Computed values

r2SCAN on r2SCAN+rVV10 geometries gives a C atom (in C5H5; bonded to H and 2 C, and to W of the surface; C-C 1.47 to 1.48 Å, C-surface W 2.36 Å; one of 2 alike) of the adsorbed product of the step CoCp2 → Co(C5H5)* + C5H5* on W(110) (clean surface) (at a coverage of 0.88/nm²) (remark: the product may have lower forms) a C Bader charge (ground state) of -0.31 e, a Q_Bader of C (final state, incl. core-hole charge) of -1.23 e, a Bader electrons gained by the adsorbate upon core-hole creation (overestimates the charge transfer) of 0.88 and a max–min spread in initial-state C 1s chemical shifts among like atoms of 0.24 eV.